Simulation summary

According to HSE12s, Ti4Al3 (I4/mmm) (on the lattice of V4Al3) has a DOS near EF (about ±0.2 eV) of 0.677 states/eV per atom.

According to r²SCAN+D3(BJ), Y₂In₂S (R3̄m, no. 166) has a DOS near EF (about ±0.2 eV) of 0.572 states/eV per atom.

According to HSE06 hybrid DFT, Mo₃Rh₂Pt (P4/mmm, no. 123) (lattice parameters set to V₃Rh₂Pt values) has a DOS near EF (about ±0.2 eV) of 0.326 states/eV per atom.

According to GGA-PBEsol, ZrCo₂BSi (I4mm, no. 107) has a DOS near EF (about ±0.2 eV) of 0.523 states/eV per atom, a polycrystalline shear modulus in the Voigt-Reuss-Hill approximation of 138.4 GPa, an aggregate Young's modulus Y (VRH) of 344.5 GPa, an elastic stiffness constant C11 of 377.8 GPa, an elastic stiffness constant C12 of 158.8 GPa and an elastic stiffness constant C13 of 150.9 GPa.

At the SG4 level, La₂Cu₂GeSn (P6̄m2, no. 187) shows a DOS near EF (about ±0.2 eV) of 0.379 states/eV per atom.

At the optPBE-vdW level, La₂Pd₂PAsO₂ (P4mm, no. 99) shows a DOS near EF (about ±0.2 eV) of 0.414 states/eV per atom.

According to GGA-PBEsol, RuCuAl₄ (P3m1, no. 156) has a DOS near EF (about ±0.2 eV) of 0.546 states/eV per atom, a polycrystalline shear modulus in the Voigt-Reuss-Hill approximation of 64.35 GPa, an aggregate Young's modulus Y (VRH) of 162.9 GPa, an elastic stiffness constant C11 of 207.3 GPa, an elastic stiffness constant C12 of 70.23 GPa and an elastic stiffness constant C13 of 72.01 GPa.

At the GGA-PBEsol level, AgBi₃Se₆ (P1̄, no. 2) shows a DOS near EF (about ±0.2 eV) of 0.337 states/eV per atom, a polycrystalline shear modulus in the Voigt-Reuss-Hill approximation of 12.39 GPa, an aggregate Young's modulus Y (VRH) of 33.46 GPa, a Poisson's ratio νH in the Hill approximation of 0.350, a speed of sound (longitudinal, polycrystalline) of 2.679 km/s and a transverse wave speed cT in a polycrystalline solid of 1.286 km/s.

According to LAK, CsCl-type CoGa (-1% axial strain in the [001] direction) (remark: doubtful: the average over energy may be far from the value at the Fermi level itself, and can even change the other way) has a DOS near EF (about ±0.2 eV) of 0.586 states/eV per atom and a mean Fermi speed of 2.432 10⁵ m/s.

At the HISS level, Hf₂GaC (R3̄m, no. 166) (-1.5% axial strain in the [112̄0] direction) shows a DOS near EF (about ±0.2 eV) of 0.217 states/eV per atom, a mean Fermi speed of 6.903 10⁵ m/s, an E(ε) − E(0) of 3.251 meV atom⁻¹ and a uniaxial stress (+ tensile, − compressive) of -4.315 GPa.

According to HSE06 hybrid DFT, MgCuZn (Imma, no. 74) has a DOS near EF (about ±0.2 eV) of 0.223 states/eV per atom.

At the SCAN level, Hf₃ZrC₄ (P4/mmm, no. 123) shows a DOS near EF (about ±0.2 eV) of 0.126 states/eV per atom.

According to MS2, Sc₂RuIn (P4/mmm, no. 123) (at p = 6 GPa) has a DOS near EF (about ±0.2 eV) of 0.343 states/eV per atom and a mean Fermi speed of 5.744 10⁵ m/s.

According to HISS, MnAu₄ (I4/m, no. 87) has a DOS near EF (about ±0.2 eV) of 0.233 states/eV per atom, a spin polarization P close to the Fermi level of -4.31 % and a maximum local spin moment of 4.629 Bohr magnetons. When it is measured, the ordered moment is 4.15 μB (for Mn, ordered alloy).

According to GGA-PBEsol, Nb3Ru4Ag (I4/mmm) has a DOS near EF (about ±0.2 eV) of 0.379 states/eV per atom, a polycrystalline shear modulus in the Voigt-Reuss-Hill approximation of 94.69 GPa, an aggregate Young's modulus Y (VRH) of 251.7 GPa, an elastic stiffness constant C11 of 392.5 GPa, an elastic stiffness constant C12 of 159.6 GPa and an elastic stiffness constant C13 of 192.3 GPa.

At the DFT-LDA level, SbAlPAs (Cc, no. 9) (lattice parameters set to TlAlPAs values) shows a DOS near EF (about ±0.2 eV) of 0.347 states/eV per atom.